Simulation summary

## amorphous In-Zn mixed oxide with a molar In-to-Zn ratio of 5:1, In atom (bonded to 6 O; 2.65 Å from the defect) at interstitial H (charge -1; as a hydroxyl; nearest metals In at 2.6 Å, In at 3.0 Å, In at 3.0 Å, In at 3.3 Å and In at 3.3 Å)
DFT-r2SCAN results
remark: not checked against measurements; a learned potential made the glass; the structure isn't a minimum in HSE06; it may ionize in a larger cell; metals trap two of the electrons, and in HSE06 such forms are almost never as stable as charge +1; includes a lasting rearrangement of the glass; without the cell's charged background, about 0.2 eV higher per unit of positive charge; with the core hole its sign may differ
initial-state In 1s binding-energy shift (relative to its element's mean in the defect-free film): 0.08 eV
initial-state In 1s binding-energy shift (relative to the same atom without the defect): -0.17 eV

## heavily Tl-doped Si3Ge (P-4m2) with 2.08% substitution on the Si sublattice (7.5×10²⁰ cm⁻³), ordered alloy, periodic array of neutral dopants, site beside 2 Si and 2 Ge, at the undoped r2SCAN lattice, site symmetry mm2, no spin-orbit coupling
LAK on r2SCAN geometries results
remark: not checked against measurements; another form is close in energy, and other methods may prefer it; the band is ill-defined at some k-points
spectral weight kept by the unfolded band (at the Fermi surface): 63 %
share of the band on Tl (at the Fermi surface): 11 %
share of the band on the replaced atom before doping (at the Fermi surface): 1.4 %

## Co substituting for Si at the coincidence interface of C54 TiSi2(001) with Si-terminated 3C-SiC(111), substituting on the most compressed Si site, one solute atom per 0.59 nm², matched at 3:7 surface cells, rotated by 10.7°, SiC strained by 1.6% and 1%, with a the shortest axis and c the longest
DFT-r2SCAN results
remark: not checked against measurements; an idealized interface, with no sites tried inside the SiC; the solute relaxes over 1 Å off that site
segregation energy from a substitutional site in bulk TiSi2 (negative if bound): -1.26 eV

## bare θ-TaN(0001), ending in Ta, surface Ta atom (bonded to H and 3 N, and to C and Si of the adsorbate; 0.1 Å above the adsorbate-free surface's top heavy atom) beside reacted SiMe2(NMe2)2 (split into C4H12NSi (on Ta) and C2H6N (on Ta)), coverage 1.12 per nm²
PBEsol ΔSCF on r2SCAN+rVV10 geometries results
remark: its lab check passed, but had no case like this; the surface is metastable, as it has a lower form; its calibration, in a metal, may not carry over; other products may be lower
core-level Ta 4f7/2 binding energy (from the Fermi level, calibrated to one measured line): 22.67 eV

## otherwise clean GaAs(111)A-2×2, reaction Cl* + H* → HCl(g) (recombinative desorption) at two bonded surface atoms (Ga-Cl and As-H), 1.66 nm² cell
HSE06-D3(BJ)//r2SCAN+rVV10 results
remark: not checked against measurements
reaction energy (to the separated products): 1.12 eV
reaction energy (to the adsorbed products, before desorption): 0.82 eV
desorption energy of the gaseous product: 0.30 eV

## clean monoclinic HfO2(-111) surface, N atom (bonded to 2 C and Zr, and to Hf of the surface; N-C 1.46 to 1.47 Å, N-Zr 2.30 Å, N-surface Hf 2.30 Å) of intact adsorbed ZrCp(NMe2)3, coverage 0.76 per nm²
HSE06 ΔSCF on r2SCAN+rVV10 geometries results
remark: its lab check passed, but had no case like this
core-level N 1s binding energy (from the vacuum level of the adsorbate-free surface, calibrated to one measured line): 402.97 eV

## Si-O bond breaking by H3PO4(aq) in SiO2 modeled as a Si(OH)F2-OSiH3 cluster, 3 further explicit waters, etchant at 1 mol/L, associative path
PBE0-D3(BJ)/SMD//B3LYP-D4 results
remark: this method missed its lab check
Gibbs energy of the first intermediate relative to the separated reactants (adduct, 25 °C): 19.1 kJ/mol
Gibbs energy of the product complex relative to the separated reactants (25 °C): 19.2 kJ/mol

## N-covered Rh(111) at a coverage of 5.4 N atoms/nm², starting from the clean surface, removal of one surface atom as Rh(g), 0.75 nm² cell
rev-vdW-DF2//r2SCAN+rVV10 results
remark: not checked against measurements; an upper bound; r2SCAN+rVV10's magnetism here may be an artefact
removal energy (at the easiest site found, with any ligands taken from the surface): 7.07 eV

## alpha-Al2O3, gallium–nitrogen complex (Ga(Al)–N(O)), charge +2, C1 symmetry, atom: the defect's N, with 1 O and 3 Al as neighbours
RPBE at r2SCAN's lattice results
single-atom (Einstein) wavenumber (stiffest axis, with all other atoms held): 689 cm-1

## thermal ALD of W on W(110) from WCl5, then CH3OH, doses: 10 Pa for 2 s then 100 Pa for 10 s, with 5 s purges
a mean-field microkinetic model on RPBE//rev-vdW-DF2 (worse than guessing on published processes) results
remark: this model missed its lab check; saturation is unsure, as dense layers rebuild the surface; etching, with solid C favoured; that may be false, as this functional puts deposition too far uphill; not yet steady; etching may be this functional's error
net W growth per cycle (400 °C): -0.35 atoms/nm²

## first intermediate in HF-induced Mo–O bond rupture in water for a MoO2(OH)–OMoO2OH cluster representing MoO3, 6 further explicit waters, etchant at 1 mol/L, a path on which the metal first binds the new group; at this point: with the bond whole and a new group other than water on the metal
B3LYP-D4/C-PCM results
Mo-O distance (bond to the leaving group): 1.863 Å
Mo-F distance (new bond): 1.942 Å
angle between the new bond and the bond to the leaving group: 150 degrees

## ordinary Ge-Ge bond near the interface between GeO2 and Ge(001) (model 2), 0.0 Å into the Ge from interface 1, total charge +1, reaction: Ge-H-Ge → Ge-Ge + H on a nearby anion
HISS + transition-state theory with a kT/h prefactor results
remark: one path at one site in one model; not checked against measurements
log10 of the zero-point-corrected forward rate per second (at 125 °C): -7.1
log10 of the zero-point-corrected forward rate per second (at 400 °C): 1.3

## Si dangling bond (backed by three O) with added S near the interface of SiO2 on Si0.75Ge0.25(001) strained to Si, 3.6 Å into the amorphous SiO2 from interface 2
HISS results
remark: one site in one model; the site was built around H, so may be tight; a lower structure may be missing; not checked against measurements
passivation reaction energy (negative if exothermic) exchanging atoms with orthorhombic S8 (Fermi level at mid-gap of Si0.75Ge0.25): -1.36 eV
passivation reaction energy (negative if exothermic) from H2S, releasing H2 (Fermi level at mid-gap of Si0.75Ge0.25): -0.86 eV

## substitutional Ge_(1−x)Mg_x (Fd-3m, x = 3.12%, [Mg] = 1.4×10²¹ cm⁻³), periodic array of neutral dopants, at the undoped r2SCAN lattice, conduction band edge taken at L
DFT-r2SCAN results
remark: the same calculation in HSE06 missed its lab check
change from spin-orbit coupling in the optical effective mass (undoped host with as many holes in rigid bands): 7 %

## Ru(0001) (clean surface), C atom (bonded to O and 3 C; one of 4 alike) of intact adsorbed Hf(OtBu)4, coverage 0.63 per nm²
RPBE ΔSCF on r2SCAN+rVV10 geometries results
remark: not checked against measurements
core-level C 1s binding-energy shift (relative to C bonded to O and 3 C in gaseous Hf(OtBu)4, after adding the adsorbate-free surface's work function): -0.33 eV

## Al(dmap) adsorbed on Al/Cu-terminated η2-CuAl(001) (axes b < c < a), dmap: 1-dimethylamino-2-propoxide
rev-vdW-DF2 results
remark: this method missed its lab check
formation energy (against Al(s), CH4(g), H2O(g), NH3(g) and H2(g)): 2.02 eV

## fluorinated wurtzite ZnO(10-10), with 11.9 F per nm², surface F atom (bonded to Si of the adsorbate; 0.1 Å above the adsorbate-free surface's top heavy atom) beside reacted SiH2Cl2 (split into ClFH2Si (with F from the slab, with no bond to the surface) and Cl (on Zn)), coverage 0.75 per nm²
r2SCAN on r2SCAN+rVV10 geometries results
remark: the surface is metastable, as it has a lower form; other products may be lower
Bader charge of F (ground state): -0.86 e
Bader charge of F (with the core hole, counting its charge): -0.06 e

## amorphous In-Zn mixed oxide with a molar In-to-Zn ratio of 2:1, O atom (bonded to 1 In and 3 Zn; 3.13 Å from the defect) at interstitial H (charge -1; as H on metal; nearest metals Zn at 1.8 Å, In at 1.9 Å, Zn at 2.3 Å, Zn at 2.9 Å and In at 3.5 Å)
DFT-r2SCAN results
remark: such values missed their lab check; a learned potential made the glass; usually not the lowest form at this charge
quadrupole coupling C_Q of ¹⁷O: 2.06 MHz
field-gradient asymmetry η: 0.37

## bare (10-10) facet of AlN, band of the rock of CH3 bonded to N (mixed with the antisymmetric N-C stretch of CH3 bonded to N; the lower in wavenumber of 2 such; 12 modes per cell) at the reacting site after the step Hf(NMe2)4 → Hf(NMe2)3* + NMe2*, 0.9 nm² cell
r2SCAN+rVV10 results
remark: not checked against measurements; the product may have lower forms
infrared intensity (per cell, field normal to the surface): 4.2 km/mol

## In-Ga-Zn oxide (amorphous, 3:2:1 metal atomic ratio), O atom (bonded to 2 Ga and 1 Zn at 1.81 to 2.02 Å), defect-free, quenched sample 4
DFT-r2SCAN results
remark: such values missed their lab check; a learned potential made the glass
quadrupole coupling C_Q of ¹⁷O: 5.40 MHz
field-gradient asymmetry η: 0.14

## amorphous Ga-Zn mixed oxide with a molar Ga-to-Zn ratio of 1:1, O atom (bonded to 2 Ga and 1 Zn; 3.71 Å from the defect) at an O vacancy holding one H (charge -1; as H on metal; the missing O was bonded to 2 Ga and 1 Zn; nearest metals Ga at 1.2 Å, Ga at 1.7 Å, Zn at 2.7 Å, Ga at 3.5 Å and Zn at 3.6 Å)
LAK on r2SCAN geometries results
remark: such values missed their lab check; a learned potential made the glass; metals trap two of the electrons
quadrupole coupling C_Q of ¹⁷O: 5.00 MHz

## gaseous n-C3F7, name: heptafluoropropyl radical
binary-encounter-Bethe (BEB) theory on G0W0 levels//ωB97X-D3(BJ) results
remark: this method missed its lab check
peak total electron-impact ionization cross section: 12.3 Å²

## TS of the oxidative addition Pt(CH3)2(g) + H2S(g) → PtH(CH3)2(SH)(g), singlet path
ωB97X-D3(BJ) results
S-H distance (breaking bond): 1.78 Å
S-H Mayer bond order (breaking bond): 0.37
Pt-S distance (forming bond): 2.34 Å
Pt-S Mayer bond order (forming bond): 0.78
Pt-H distance (forming bond): 1.59 Å
Pt-H Mayer bond order (forming bond): 0.63

## rutile (TiO2), osmium-on-titanium substitution (Os(Ti)), charge -1, spin 1/2, about C2h symmetry, nucleus: Ti with 6 O at 1.93 to 2.03 Å, 3.58 Å from the atom with the most spin, mean of 4 alike
DFT-HSE06 results
remark: not checked against measurements
quadrupole coupling eQVzz/h of ⁴⁷Ti: -20.2 MHz
field-gradient asymmetry η: 0.63

## Ge(111), with one H on each top Ge atom, etch step (*Ge)SiBr3 → *GeBr + SiBr2(g) (SiBr2 leaving), 1.25 nm² cell
rev-vdW-DF2//r2SCAN+rVV10 results
remark: not checked against measurements
reaction energy (to the adsorbed products, before desorption): 1.24 eV

## HfSiO4 in I41/amd, B on Si's site next to P on Si's site, charge -1, spin 1/2, about C1 symmetry, nucleus: P with 4 O at 1.60 to 1.68 Å, part of the defect and with the most spin
DFT-HSE06 results
remark: this charge is never the stable one; the isotropic part lacks core polarization
isotropic ³¹P hyperfine coupling a: 2943 MHz
axial ³¹P hyperfine coupling b (A∥ = a + 2b): 131 MHz

## gaseous BMe3(SMe2), name: (dimethyl sulfide)trimethylboron
binary-encounter-Bethe (BEB) theory on Hartree-Fock orbitals with an ωB97M-V threshold results
remark: this method missed its lab check
peak total electron-impact ionization cross section: 20.4 Å²

## In_Si close to the interface of the a-SiO2/a-InGaZnO4 heterostructure, model no. 2, 3.0 Å into the amorphous SiO2 from interface 1, at a site bonded to 4 O
TASK results
remark: one site in one model; involves a charge at which the stack's own anions bond to each other; the same calculation in HSE06 missed its lab check
effective correlation energy U (charge 0): 0.08 eV

## F-43m AlSb host with cadmium incorporated at 3.12% of the aluminum lattice positions (5.4×10²⁰ cm⁻³), periodic array of neutral dopants, at the undoped r2SCAN+rVV10 lattice, no spin-orbit coupling
HSE06 on r2SCAN geometries results
remark: not checked against measurements
energy of the conduction valley at L relative to the band edge (undoped host): 0.191 eV
change on doping in the energy of the conduction valley at L relative to the band edge: 0.009 eV
energy of the conduction valley at Γ relative to the band edge (undoped host): 0.527 eV
change on doping in the energy of the conduction valley at Γ relative to the band edge: 0.025 eV

## In-Ga-Zn oxide (amorphous, 2:3:1 metal atomic ratio), O atom (bonded to 3 Ga; 3.39 Å from the defect) at interstitial H (charge -1; as H on metal; nearest metals In at 1.7 Å, In at 3.0 Å, Ga at 3.1 Å, Ga at 3.3 Å and Ga at 3.6 Å)
DFT-r2SCAN results
remark: not checked against measurements; a learned potential made the glass; usually not the lowest form at this charge; without the cell's charged background, about 0.2 eV higher per unit of positive charge; with the core hole its sign may differ
initial-state O 1s binding-energy shift (relative to its element's mean in the defect-free film): 0.23 eV
initial-state O 1s binding-energy shift (relative to the same atom without the defect): -0.06 eV

## Zr on Si's site near the interface of orthorhombic Hf0.5Zr0.5O2(100) on amorphous SiO2, 1.5 Å into the amorphous SiO2 from interface 1, at a site bonded to 4 O
TASK results
remark: one site in one model; the same calculation in HSE06 missed its lab check
transition level above valence band of orthorhombic Hf0.5Zr0.5O2 (0/-1): 5.05 eV

## Si on C's site near the interface of nitrided SiO2 on the polar faces of 4H-SiC, 6.4 Å into the 4H-SiC from interface 1, the Si face, (0001), of 4H-SiC against nitrided SiO2, at a site bonded to 4 Si
DFT-HSE06 results
remark: one site in one model
net spin moment (charge state 0): 0.00 μB
length of the Si atom's shortest bond, to Si (charge state 0): 2.142 Å
intrinsic atomic orbital (IAO) charge of the Si atom (charge state 0): -0.26 e